crystal & symmetry & system & method & remark & surface energy [J/m²] \\
\hline
TaIr3 & R-3m & (0001) surface, 17.8 Å film & MS1 & doubtful: it includes the strain energy of another functional's geometry & 2.98 \\
Ga3RhY2(10-10) & P6_3/mmc & 9.4 Å film & vdW-DF2 & doubtful: it includes the strain energy of another functional's geometry & 0.72 \\
SnGaBaH(11-20) & P3m1 & 6.8 Å film & DFT (PBEsol) & doubtful: the cells may differ in a second way, such as a distortion that only some of them made, so their differences needn't come from the stated change & 0.76 \\
AlFe3Y2(10-10) & P6_3/mmc & 13.4 Å film & DFT (LDA) & doubtful: it includes the strain energy of another functional's geometry & 1.83 \\
arsenopyrite-type rhodium diphosphide(100) & P2_1/c & 15.8 Å film & hybrid DFT (HSE06) & doubtful: it includes the strain energy of another functional's geometry & 1.29 \\
ZrHfAs2S2(100) & Imm2 & 3.6 Å film & DFT (r2SCAN) & - & 0.99 \\
Co2Sc5(001) & C2/c & 9.5 Å film & DFT (PBEsol) & - & 1.52 \\
NiSrTeO6(11-20) & P312 & 5.0 Å film & SCAN+rVV10 & doubtful: it includes the strain energy of another functional's geometry & 1.27 \\
In3Se2S2(110) & C2/m & 7.4 Å film & DFT (r2SCAN) & - & 0.50 \\
Al5NiPt3(11-20) & P3m1 & 4.1 Å film & DFT (r2SCAN) & - & 1.47 \\
VOF & P41212 & (001) surface, 7.6 Å film & DFT (PBEsol) & - & 1.32 \\
gallium vanadate(001) & C2/m & 12.4 Å film & DFT (r2SCAN) & - & 0.44 \\
CuAu5(10-10) & P-62m & 8.5 Å film & DFT (PBEsol) & - & 1.27 \\
Ga5PAs2Sb2(100) & I-4m2 & 4.1 Å film & SevenNet-0 (machine-learned potential) & - & 0.36 \\
CuTi5(100) & Cmmm & 4.0 Å film & optB88-vdW & doubtful: it includes the strain energy of another functional's geometry & 1.74 \\
PbMgSSe(11-20) & P-6m2 & 10.0 Å film & DFT (PBEsol) & - & 0.49 \\
BaCuBi & P-6m2 & (11-20) surface, 4.6 Å film & DFT (r2SCAN) & - & 0.61 \\
Ga6P5As(10-10) & P31m & 17.4 Å film & PET-MAD-S 1.6+D3(BJ) (machine-learned potential) & - & 0.94 \\
CoV11(001) & Immm & 12.3 Å film & DFT (PBEsol) & - & 2.96 \\
GaInTi2(110) & P4/mmm & 6.1 Å film & SevenNet-l3i5 (machine-learned potential) & - & 1.18 \\
ZnAgSc4(110) & P4/mmm & 9.2 Å film & DFT (PBEsol) & - & 1.20 \\
SrCuMnTe3 & P21/m & (010) surface, 8.3 Å film & MACE-MPA-0 (machine-learned potential) & - & 0.29 \\
Nb2Ba2O7(110) & C2/m & 18.6 Å film & hybrid DFT (HSE06) & - & 0.41 \\
Sn6V6La(10-11) & P6/mmm & 12.7 Å film & hybrid DFT (HSE06) & doubtful: it includes the strain energy of another functional's geometry & 1.46 \\
HgCuAgSiS4(100) & I-4 & 13.8 Å film & DFT (LDA) & doubtful: it includes the strain energy of another functional's geometry & 0.79 \\
NiCo2Fe(110) & P4mm & 3.5 Å film & BEEF-vdW & doubtful: it includes the strain energy of another functional's geometry & 2.36 \\
Al3AuY3Si2(10-10) & P-62m & 12.0 Å film & DFT (r2SCAN) & - & 1.12 \\
BaPdCuGa & R3m & (11-20) surface, 8.7 Å film & DFT (r2SCAN) & - & 0.85 \\
AgSr8(100) & I4/mmm & 20.5 Å film & DFT (PBEsol) & - & 0.36 \\
Ba2Ca2SbBiS & I4mm & (100) surface, 10.4 Å film & SevenNet-0 (machine-learned potential) & - & 0.34 \\
LiMgH3 & R-3 & (11-20) surface, 7.4 Å film & DFT (PBEsol) & - & 0.65 \\
Pb5Ba3(100) & Cmcm & 11.1 Å film & DFT (PBEsol) & - & 0.54 \\